{"compound": "zinc-blende GeSi", "system": "N_Ge, ordered supercell, defect charge -1, N displaced from the lattice site after relaxation", "method": "r2SCAN meta-GGA", "remark": "its structure depends on the supercell's size", "displacement of N from the lattice site [Å]": 0.83}
{"compound": "zinc-blende BP", "space_group": "F-43m", "system": "N on P's site, neutral", "method": "r2SCAN meta-GGA", "displacement of N from the lattice site [Å]": 0.00}